Computed values

## hexagonal boron nitride, +2% isotropic strain within the (0001) plane
GFN1-xTB (tight binding) results
energy relative to the unstrained cell: 23.41 meV/atom
mean in-plane stress, positive in tension: 19.54 GPa

## rock-salt gallium mononitride, (001) in-plane biaxial strain of -4.5%, no out-of-plane cell relaxation
GFN1-xTB (tight binding) results
energy relative to the unstrained cell: 44.98 meV/atom
mean in-plane stress, positive in tension: -16.45 GPa

## Ge2SiN4 (Pm), +2% uniaxial strain along [010], other dimensions held
DFT-LDA results
remark: doubtful
energy relative to the unstrained cell: 6.315 meV/atom

## anti-Ruddlesden-Popper Ba4Sb2O (I4/mmm), +3% uniaxial strain along [110]
MACE-MPA-0 (machine-learned potential) results
energy relative to the unstrained cell: 5.155 meV/atom
uniaxial stress, positive in tension: 1.458 GPa

## MgHg₃S₃Se (Pm, monoclinic), +1% isotropic strain within the (001) plane
SevenNet-0 (machine-learned potential) results
energy relative to the unstrained cell: 0.997 meV/atom
mean in-plane stress, positive in tension: 0.600 GPa

## Al₂NP (P3m1, trigonal), -1.5% isotropic strain within the (10-10) plane
r2SCAN meta-GGA results
energy relative to the unstrained cell: 5.651 meV/atom
mean in-plane stress, positive in tension: -4.082 GPa

## BeZn₃Te₄ (P3m1, trigonal), strained +5.4% in shear between [1-100] and [0001]
PET-OMat-S (machine-learned potential) results
energy relative to the unstrained cell: 5.156 meV/atom
shear stress: 1.117 GPa

## AgPb3 (I4/mmm), +1.5% biaxial strain in the (100) plane, other dimensions held
PET-OMat-S (machine-learned potential) results
energy relative to the unstrained cell: 3.318 meV/atom
mean in-plane stress, positive in tension: 1.214 GPa